First-principles data

compound; space group; case; theory; remark; ΔE_f [eV]
Sb2SSeI2; Pmn21; neutral lithium interstitial, 24-atom cell, from the pure elements; TPSS; doubtful: it includes the strain energy of another functional's geometry; -0.7